First-principles data

the (111) orthorhombic Zr2Fe3Ni surface (Pmma) was studied in r2SCAN, where its work function equals 3.78 eV.

triclinic Mn13(As6O12)2(OH)14 (P-1) was studied in r2SCAN+U+rVV10, where its energy of formation equals -1.51 eV/atom.

Within r2SCAN, the (10-11) trigonal Th2(CN2)N2 surface (P-3m1) (remark: on (10−11), C next to Th, H to N) is found to have an energy of CH4's fragments side by side in r2SCAN of 0.47 eV.

Within PBEsol, orthorhombic NaBa2Y3Ag3Te9 (Cmcm) is found to have a density of 6.21 g/cm³, an energy above competing phases of 15 meV/atom and a states at Fermi level of 0.22 per eV per atom.

monoclinic CuVMo3S8 (P21/c) (face: (0 1 3)) was studied in r2SCAN, where its share of the equilibrium shape on {013} equals 3 %.

Within r2SCAN+U, trigonal CaFeTeO6 (P312) (remark: the magnetic order is undecided) is found to have a largest atomic moment of 3.39 μB, a magnetisation of 0.41 T and a lead of parallel spins over the best other order of 0.0 meV per magnetic atom.

Within r2SCAN, tetragonal Th2Co14B (P42/mnm) is found to have a volume of 12.8 Å³/atom.

Within HSE06+D3, triclinic AuAs11S12Br12 (P1) (remark: the magnetic order is undecided) is found to have a largest atomic moment of 0.43 μB, a magnetisation of 0.03 T and a lead of parallel spins over the best other order of -0.3 meV per magnetic atom.

Within RPBE, the (121) tetragonal MgPd4 surface (I4/m) (slab: large) is found to have an adsorption energy of H by RPBE of -0.44 eV, an adsorption energy of O by RPBE of 1.04 eV and an adsorption energy of H less that of O by RPBE of -1.47 eV.

Within r2SCAN, cubic Ni20Sn2GeB6 (Fm-3m) is found to have a calculated band gap of 0.00 eV.

The (01-18) surface of r-BN (R3m) was studied in r2SCAN+D4 (remark: may be polar), where its surface energy equals 3.19 J/m2.

Within the single-layer tool (HSE06, on r2SCAN+rVV10's structure), trigonal AlSi6C7H (P-3m1) (orbitals: Al C H Si) is found to have a band gap of a free layer in HSE06 of 2.93 eV.

Within G0W0 with spin-orbit coupling, monoclinic As2O3 (P21) is found to have a calculated band gap of 5.34 eV. Experimentally, As2O3 (phase not stated) has a band gap of 4.0 eV (approximate value).

The (0001) surface of Ti5Al3N3 (P3m1) was studied in r2SCAN+rVV10, where its surface energy equals 1.23 J/m2.

monoclinic TiIrO4 (Pc) was studied in r2SCAN, where its density equals 7.93 g/cm³, its energy above competing phases equals 67 meV/atom and its cohesive energy equals 5.93 eV/atom.

Within r2SCAN, monoclinic ordered Ta0.75Nb0.25MnCo2Sb2 (C2) is found to have a net moment of 0.67 μB/atom.